First-principles data

SnBiSbS4, two-dimensional (2D) nanosheet | PBE (remark: doubtful) | E_vac − E_VBM 5.85 eV